Calculated properties

Compound	Symmetry	Case	Theory	Result
In₂S₃	C2/m	+3% biaxial strain in the (001) plane	DFT-LDA	strain energy E_s 13.16 meV per atom; avg. in-plane stress (+ = tension) 2.972 GPa
Sn₂HfSe₆	R3̄	+2.4% uniaxial strain along [11-20]	BEEF-vdW	strain energy E_s 3.578 meV per atom; σ_uniaxial (tensile > 0) 1.604 GPa
3R-WS₂	R3m	+1.5% shear strain between [1-100] and [11-20]	GFN1-xTB (tight binding)	strain energy E_s 1.000 meV per atom; shear component of the stress tensor 1.259 GPa
ordered CsSnCl₂.₅I₀.₅	Amm2	+2% biaxial strain in the (001) plane	mBEEF	strain energy E_s 4.021 meV per atom; avg. in-plane stress (+ = tension) 0.808 GPa
cubic BAs	F-43m	+1.6% uniaxial strain along [110]	GGA-PBEsol	strain energy E_s 3.175 meV per atom; σ_uniaxial (tensile > 0) 4.675 GPa
Ti3InN	Pm-3m	+2% biaxial strain in the (001) plane, other dimensions held	r²SCAN	strain energy E_s 10.01 meV per atom; avg. in-plane stress (+ = tension) 5.450 GPa
Na₂GeBr₂Cl₂	Cmmm	+3% uniaxial strain along [010]	AM05	strain energy E_s 1.713 meV per atom; σ_uniaxial (tensile > 0) 0.721 GPa
Na2YBiTe3Se	Pm	+1% biaxial strain in the (010) plane	r²SCAN	strain energy E_s 1.193 meV per atom; avg. in-plane stress (+ = tension) 0.608 GPa
ordered NaMg₀.₅Hg₀.₅F₃	R3	-0.5% uniaxial strain along [1-100]	GGA-PBEsol	strain energy E_s 0.059 meV per atom; σ_uniaxial (tensile > 0) -0.283 GPa
Ba3SrO4	Pm-3m	+3% shear strain between [110] and [001]	r2SCAN+SOC	strain energy E_s 2.175 meV per atom; shear component of the stress tensor 1.142 GPa
ordered Ge₀.₂₅Si₀.₇₅	Pmmn	+3% biaxial strain in the (001) plane	DFT-LDA	strain energy E_s 17.42 meV per atom; avg. in-plane stress (+ = tension) 4.358 GPa
L12 Pt3In	Pm-3m	+0.75% uniaxial strain along [111]	PET-OMAD-S (machine-learned potential)	strain energy E_s 0.560 meV per atom; σ_uniaxial (tensile > 0) 1.545 GPa
ordered In₀.₅Al₀.₅N	P3m1	-1.6% uniaxial strain along [1-100]	r²SCAN	strain energy E_s 2.326 meV per atom; σ_uniaxial (tensile > 0) -3.532 GPa
SrZn2F6	C2/m	-1.2% biaxial strain in the (001) plane	SevenNet-l3i5+D3(BJ) (machine-learned potential)	strain energy E_s 1.236 meV per atom; avg. in-plane stress (+ = tension) -1.097 GPa
D019 Ir₃Mo	-	-1.2% biaxial strain in the (11-20) plane	PET-MAD-S 1.6 (machine-learned potential)	strain energy E_s 7.866 meV per atom; avg. in-plane stress (+ = tension) -7.530 GPa
PoGa₂S₄	I4/m	+1.2% biaxial strain in the (001) plane	GGA-PBEsol	strain energy E_s 0.755 meV per atom; avg. in-plane stress (+ = tension) 0.410 GPa
AgZn2InSe4	I-42m	-4.5% biaxial strain in the (001) plane, other dimensions held	PET-OMat-S+D3(BJ) (machine-learned potential)	strain energy E_s 42.32 meV per atom; avg. in-plane stress (+ = tension) -6.660 GPa
InCu₄La	F4̄3m	-2% biaxial strain in the (001) plane	r²SCAN	strain energy E_s 5.603 meV per atom; avg. in-plane stress (+ = tension) -2.701 GPa
ZnGaInO₄	R3m	+1% biaxial strain in the (10-10) plane	GGA-PBEsol	strain energy E_s 1.383 meV per atom; avg. in-plane stress (+ = tension) 2.345 GPa
SnScTe	P4/nmm	+1% biaxial strain in the (001) plane	SevenNet-0 (machine-learned potential)	strain energy E_s 1.663 meV per atom; avg. in-plane stress (+ = tension) 1.027 GPa
B₂NP	R3m	+1.5% biaxial strain in the (10-10) plane	SevenNet-l3i5 (machine-learned potential)	strain energy E_s 6.927 meV per atom; avg. in-plane stress (+ = tension) 8.936 GPa
Sn₃Si₂Ge	Imm2	-1.5% biaxial strain in the (001) plane, other dimensions held	PET-OMat-S+D3(BJ) (machine-learned potential)	strain energy E_s 4.901 meV per atom; avg. in-plane stress (+ = tension) -1.988 GPa
CuC₂NH₂Br	P1̄	-1.2% biaxial strain in the (010) plane	rVV10	strain energy E_s 0.258 meV per atom; avg. in-plane stress (+ = tension) -0.239 GPa
CdZn3W4O16	P2	+2% biaxial strain in the (100) plane, other dimensions held	r²SCAN	strain energy E_s 7.905 meV per atom; avg. in-plane stress (+ = tension) 5.020 GPa